Within rev-vdW-DF2, a van der Waals heterostructure of monolayer SnSe2 on polar monolayer Ga2Se3 (α-In2Se3 structure) (1×1 on 1×1 unit cells, polar layer strained to match, value with its dipole toward SnSe2 minus value with it pointing away) (remark: not checked against measurements; rough, as the gap is nearly or fully closed; sensitive to the choice of valence shells) is found to have a change in energy of 1.21 meV/Å².

Within optB86b-vdW, single-layer HfS2 stacked on polar single-layer CuInP2Se6 (√3×√3 on 1×1, 30° rotation, polar layer bearing the strain, dipole-toward-HfS2 state minus dipole-away-from-HfS2 state) (remark: not checked against measurements; rough, as the gap is nearly or fully closed; sensitive to the choice of valence shells) is found to have a change in energy of -0.43 meV/Å².